First-principles data

- clean (110) surface of molybdenum, reaction Mo(CO)6 → Mo(CO)5* + CO* at a full inhibitor layer of trimethylamine (bound by NMe3 → C3H8N* + ½ H2; 3.3 per nm²), 1.54 nm² surface unit cell: r²SCAN+rVV10 reacting Mo-C distance at the transition state (shorter of two) 1.99 Å, reacting Mo-C distance at the transition state (longer of two) 2.78 Å, reacting Mo···Mo separation at the saddle point 2.94 Å